Compound	System	Functional	Remark	Log10 of the equilibrium fractional coverage by the intact molecule, ignoring reactions (250 °C)
amorphous Si2N2O with 1.7 NH2, 3.4 OH and 3.4 NH per nm²	(1-ethyl-1,4-cyclohexadiene)(ethylbenzene)ruthenium adsorbed, 1.18 nm² cell, gas at 10 Pa	transition-state theory on ωB97M-V//r2SCAN+rVV10	not checked against measurements; one patch of a glass that a learned potential made; the slab has a lower form	-4.4